DFT results

r2SCAN ΔSCF on r2SCAN+rVV10 geometries predicts that an F atom (in C4F2; bonded to C; F-C 1.38 Å) of reacted hexafluorobutadiene (split into 4 × F (on Ta) and C4F2 (on Ta)) on adsorbate-free Ta(110) (coverage 0.81 per nm²) (remark: its lab check passed, but had no case like this; other products may be lower) has a F 1s binding energy (referenced to the Fermi level, calibrated to one measured line) of 685.22 eV.
r2SCAN + T-matrix and Boltzmann transport predicts that Ni at the Hf position (Ni_{Hf}) in monoclinic HfO2 (charge -2, 2 unpaired electrons, no free-carrier scattering, 1e20 defects/cm³) (remark: this method missed its lab check on dopants that give free carriers; the defect's scattering is probably a little low; leaves out scattering by the defect's spin or reorientation; the host's anharmonic force constants fit less well than usual) has an average rate of phonon scattering by defects at 1.5 THz from bond-stiffness changes alone of 7.4 ns⁻¹, an average rate of phonon scattering by defects at 2 THz from bond-stiffness changes alone of 71 ns⁻¹, an average rate of phonon scattering by defects at 3 THz from bond-stiffness changes alone of 72 ns⁻¹, an average rate of phonon scattering by defects at 4 THz from bond-stiffness changes alone of 62 ns⁻¹, an average rate of phonon scattering by defects at 6 THz from bond-stiffness changes alone of 79 ns⁻¹ and an average rate of phonon scattering by defects at 8 THz from bond-stiffness changes alone of 79 ns⁻¹.